Sc3Ga5O12 in Ia-3d, Ga on Sc's site, in the growth that favours it most by r²SCAN with HSE06 band edges -> formation energy at the VBM for charge state +3 -0.68 eV, formation energy at the VBM for charge state +1 0.30 eV